First-principles data

[r2SCAN+rVV10] clean TiN(100), tetrakis(dimethylamido)hafnium adsorbed on a full inhibitor layer of bis(dimethylamino)dimethylsilane (bound by SiMe2(NMe2)2 → SiC4H12N* + C2H6N*; 1.1 per nm²), less one molecule per cell,, supercell area of 1.78 nm²: closest approach of the molecule's N to any surface Ti atom = 2.29 angstrom, closest approach of the molecule's Hf to any surface N atom = 2.29 angstrom, precursor Hf height relative to the top of the undisturbed layer (highest heavy atom) = -0.5 angstrom, net molecular charge in the adsorbed state (Bader partitioning) = -0.21 e
[r2SCAN+rVV10] amorphous TiO2 with 4.1 OH per nm², bis(dimethylamino)dimethylsilane adsorbed, 1.46 nm² cell (remark: one patch of a glass that a learned potential made): closest approach of the molecule's N to any surface Ti atom = 2.36 angstrom, adsorption-induced elongation of the molecule's longest-stretched Si-N bond = 4 %, net molecular charge in the adsorbed state (Bader partitioning) = 0.26 e
[r2SCAN+rVV10] clean TiSi2(001) with the C54 structure, tetrakis(dimethylamido)hafnium adsorbed on a full inhibitor layer of acetic acid (bound by AcOH → C2H3O2* + H*; 3.2 per nm²), less one molecule per cell,, supercell area of 1.57 nm² (remark: the slab has a lower form): closest approach of the molecule's N to any surface Ti atom = 2.26 angstrom, precursor Hf height relative to the top of the undisturbed layer (highest heavy atom) = -0.6 angstrom, net molecular charge in the adsorbed state (Bader partitioning) = -0.01 e